Computed values

the gas-phase reaction GaMe2(NMe2) → GaHMe2 + MeN=CH2; ωB97M-V//PBE0-D3(BJ) (remark: not checked against measurements); reaction enthalpy at 298 K 142.1 kJ/mol; Gibbs free energy of reaction at 298 K and 1 bar 91 kJ/mol; Gibbs free energy of reaction at 500 K and 1 bar 56 kJ/mol; Gibbs free energy of reaction at 700 K and 1 bar 21 kJ/mol
dipolar dissociation (DD) channel e⁻ + CHI → H⁻ + [CI]⁺ + e⁻ (gas phase); PBE0-D3(BJ)//ωB97X-D3(BJ) (remark: not checked against measurements; a ground state's spin is unsure); 0 K thermochemical limit for the reaction 11.48 eV
O-site N in amorphous In-Ga mixed oxide ([In]:[Ga] = 1:2), O site, d(Ga–O) = 1.88, 1.91, 1.95 Å in the defect-free cell, E$_F$ = E$_{CBM}$, chemical potentials from ½N$_2$ and ½O$_2$; DFT-HSE06 (remark: a learned potential made the glass; not checked against measurements, and a related check on crystals missed; a single hole may be bound too weakly; one site in one model); defect formation energy, q = 0 4.38 eV
the reaction Ru(acac)* + H* → Ru* + Hacac* on Al-terminated RuAl(100), Hacac: acetylacetone (enol), acac: acetylacetonate; r2SCAN+rVV10//rev-vdW-DF2 (remark: the same calculation in rev-vdW-DF2 missed its lab check; the barrier may be far too high, as the path may not begin at the reactant's lowest pose; only an estimate, as no saddle converged); reaction barrier referenced to the separately adsorbed reactants 1.80 eV
brookite TiO$_2$(010) (Pbca, free-standing slab, 7 cation layers), pristine surface, indexed using lattice parameters 9.2, 5.4 and 5.1 Å; one-shot HSE06 on r2SCAN+rVV10 orbitals and geometries (remark: not checked against measurements; these methods wrongly put other TiO2 phases below rutile); total energy referenced to the bulk rutile structure (space group P42/mnm) 147.5 meV per cation; excess energy of the underlying bulk polymorph over bulk rutile (P42/mnm) -42.7 meV per cation
a-HfO$_2$/a-InGaZn$_4$O$_7$ stack, Zn atom (bonded to 4 O at 1.97 to 2.07 Å; 6.1 Å into the amorphous InGaZn4O7 from the interface) in a stack; HSE06 ΔSCF (remark: atoms' shifts narrowly missed their lab check; one small model of the interface); zinc 2p binding energy minus its average over the interior of the amorphous InGaZn$_4$O$_7$ layer 0.33 eV
Si(100)-(2×1), with one Cl on each dimer atom, C atom (bonded to 2 N, and to Si of the surface) of intact adsorbed 1,3-dimethylimidazol-2-ylidene, coverage 0.85 per nm²; r2SCAN ΔSCF on r2SCAN+rVV10 geometries (remark: not checked against measurements; a bond of the surface opens); initial-state part of the C 1s shift (relative to C bonded to 2 N in gaseous IMe) 4.07 eV
low-density amorphous InGaZnO$_4$ (5.24 g/cm³), nearest metal to an H on metal at interstitial H (charge -1); HSE06 on r2SCAN geometries (remark: such values missed their lab check; a learned potential made the glass; some sites aren't minima in HSE06; some sites include a lasting rearrangement of the glass; most sites probably have a lower form); mean absolute ⁶⁷Zn quadrupolar coupling constant C_Q over 12 sites where that atom is Zn 21.8 MHz; lower end of the range of ⁶⁷Zn C_Q magnitudes across 12 sites occupied by zinc 9.2 MHz; max abs(C_Q) of ⁶⁷Zn over 12 sites where the atom is Zn 38.9 MHz; variability (1 SD) in the magnitude of the ⁶⁷Zn QCC (C_Q) across 12 Zn-occupied sites 9.2 MHz